{"formula": "Na2ZnSnCl6", "sg": "R3", "xc": "PBEsol", "elastic constant C33 [GPa]": 42.49, "elastic constant C44 [GPa]": 11.67, "Poisson's ratio (Hill average)": 0.360, "longitudinal speed of sound in a polycrystal [km/s]": 3.859, "transverse speed of sound in a polycrystal [km/s]": 1.802, "elastic Debye temperature [K]": 208.5}
{"formula": "C14H8S2", "sg": "P2_1/c, #14", "case": "external pressure of 8 GPa", "xc": "DD-RSH-CAM", "calculated smallest direct gap [eV]": 3.156}
{"formula": "Nb5C4N", "sg": "R-3m, #166", "case": "external pressure of 10 GPa", "xc": "r2SCAN", "density of states within about 0.2 eV of the Fermi level [states/eV per atom]": 0.358}
{"formula": "LaAg2BiO2Se2", "sg": "P4mm, #99", "xc": "SevenNet-0 (machine-learned potential)", "lowest optical phonon at the zone centre (negative if imaginary) [cm⁻¹]": 15.20}